Computed values

Within ωB97M-V//r²SCAN+rVV10 with a CCSD(T) cluster correction, the reaction O-H* + O-Si(SiCl3)Cl2* → (O)2Si(SiCl3)Cl* + HCl (later ligand exchange; following O-H* + Si2Cl6 → O-Si(SiCl3)Cl2* + HCl; the grafted Si is bonded to one O of the surface; SiCl3 = trichlorosilyl) on amorphous SiO$_{2}$ with 4.1 OH/nm² (periodic surface cell, 1.45 nm²) (remark: r2SCAN+rVV10 missed its lab check on barriers; may be largely strain; one patch of a glass that a learned potential made) is found to have a barrier height of 1.78 eV and a reverse barrier from the adsorbed products of 1.08 eV.
Within rev-vdW-DF2//r²SCAN+rVV10, the etch step (*Si)3SiCl + HF(g) → (*Si)3SiF + HCl(g) (HF replacing Cl) on Cl-terminated Si(111) (one Cl per surface Si atom) (supercell cross-section 1.15 nm²) (remark: r2SCAN+rVV10 missed its lab check on barriers; a higher saddle may lie on the way) is found to have an energy barrier from the adsorbed reactants to the transition state of 1.32 eV, a ΔE‡ measured from the separated reactants of 1.19 eV and a reverse barrier from the adsorbed products of 1.50 eV.
Within RPBE//r²SCAN+rVV10, the reaction H* + H* → H2(g) (recombinative desorption) at two neighbouring atoms of a step's edge (Ge-H and Ge-H) on H-covered Si(001)-2×1 with unrebonded SB steps (4.73 nm² cell) (remark: r2SCAN+rVV10 missed its lab check on barriers; a spin crossing wasn't calculated; a state with two lone dangling bonds may have a lower, spin-polarized form) is found to have a barrier height of 1.65 eV and a reverse barrier from the adsorbed products of 0.11 eV.
The reaction C3H9Si* + H2 → C3H10Si + H* at a full inhibitor layer of (dimethylamino)trimethylsilane (bound by SiMe3(NMe2) + H* → SiC3H9* + C2H7N; 2.7 per nm²) on amorphous Al$_{2}$O$_{3}$ with 7.2 OH/nm² (simulation cell cross-section 1.11 nm²) was studied in optB88-vdW//r²SCAN+rVV10 (remark: r2SCAN+rVV10 missed its lab check on layers' densities and losses; one patch of a glass that a learned potential made; the slab has a lower form), where its E$_{a}$ from the adsorbed state equals 2.48 eV, its transition-state energy referenced to the reactants at infinite separation equals 2.31 eV, its ΔE$_{rxn}$ (separated reactants → adsorbed products) equals 1.09 eV, its reaction energy to the fully separated products, referenced to the separated reactants equals 1.76 eV, its ΔE$_{rxn}$ (separated reactants → separated products, surface annealed) equals 1.59 eV and its energy of desorption of the volatile product equals 0.67 eV.
Within RPBE//r²SCAN+rVV10, the reaction CHO2* → CHO* + O* at a full inhibitor layer of HCOOH (bound by HCOOH → CHO2* + ½ H2; 7.6 per nm²) on bare Ru(0001) slab (simulation cell cross-section 1.57 nm²) (remark: r2SCAN+rVV10 missed its lab check on layers' densities and losses; a higher saddle may lie on the way) is found to have an activation energy E$_{a}$ of 2.13 eV.
Within HSE06-D3(BJ)//r²SCAN+rVV10, the etch step (*N)2SiF2 + HF(g) + NH3(g) → (*N)SiF3 + *NH + NH3(g) (HF breaking the Si-N back bond, with NH3 as the proton's relay; once the site has reacted with 1 HF) on amorphous Si3N4 with 4.3 F and 4.3 NH per nm² (at the Si that starts bonded to F at 1.58, F at 1.58, N at 1.72 and N at 1.74 Å, whose 1.72 Å bond breaks, 1.16 nm² cell) (remark: r2SCAN+rVV10 missed its lab check on barriers; a higher saddle may lie on the way; a lower adsorbed state, with the proton already passed, may exist; its edge-sharing tetrahedra may be unusually reactive; one patch of a glass that a learned potential made; one site of one small amorphous model; the surface is metastable, as it has a lower form) is found to have an energy barrier from the adsorbed reactants to the transition state of 0.87 eV.
Within RPBE//r²SCAN+rVV10, the reaction Ru(EtCp)(NC4H4) → Ru(EtCp)* + NC4H4* (Ru(EtCp)(NC4H4) = (ethylcyclopentadienyl)(pyrrolyl)ruthenium) on bare Co(0001) slab (simulation cell cross-section 0.84 nm²) (remark: r2SCAN+rVV10 missed its lab check on barriers; crowded by its periodic images; from a constrained structure, not a true saddle; the adsorbed molecule has a nearly broken bond) is found to have an E$_{a}$ from the adsorbed state of 0.65 eV.
Within RPBE//r²SCAN+rVV10, the etch step (*Ge)GeCl3 + H(g) → *Ge• + GeHCl3(g) (H• breaking the last Ge-Ge back bond; once the site has reacted with 2 Cl2) on germanium (100)-(2×1) with a single chlorine on each dimer atom (1.28 nm^2 surface supercell) (remark: r2SCAN+rVV10 missed its lab check on barriers; includes the strain of a crowded layer; semilocal DFT tends to lower or remove radicals' barriers) is found to have an intrinsic activation energy (relative to the adsorbed reactant) of 0.33 eV, an energy of the TS referenced to the separated reactants of 0.41 eV, a reverse barrier from the adsorbed products of 4.71 eV and a highest overall barrier between any state and a later state, with the desorption step counted of 0.41 eV.
Within r²SCAN+rVV10, the etch step (*C)3SiF + HF(g) + H2O(g) → (*C)2SiF2 + *CH + H2O(g) (HF breaking the Si-C back bond, with H2O as the proton's relay) on 4H-SiC(0001) with a single hydrogen atom chemisorbed on each first-layer Si atom (supercell cross-section 0.98 nm²) (remark: this method missed its lab check on barriers; on the hexagonally stacked one of this polytype's two terraces; the saddle covers only part of the step) is found to have an energy barrier from the adsorbed reactants to the transition state of 2.99 eV, a ΔE‡ measured from the separated reactants of 2.21 eV, a reverse barrier from the adsorbed products of 1.64 eV and a maximum energy increase from any state to any later state along the reaction path, counting desorption of 2.99 eV.
The reaction Mo(NMe2)4 → Mo(NMe2)3* + NMe2* (with one of the surface's O pulled off it and onto the Mo; Mo(NMe2)4 = tetrakis(dimethylamido)molybdenum) on a-MoO$_{3}$ surface (4.1 OH nm⁻²) representing the native oxide of molybdenum (simulation cell cross-section 1.46 nm²) was studied in optB88-vdW//r²SCAN+rVV10 (remark: r2SCAN+rVV10 missed its lab check on barriers; from a constrained structure, not a true saddle; its electronic state is in doubt; one patch of a glass that a learned potential made), where its E$_{a}$ from the adsorbed state equals 1.99 eV and its transition-state energy referenced to the reactants at infinite separation equals -1.63 eV.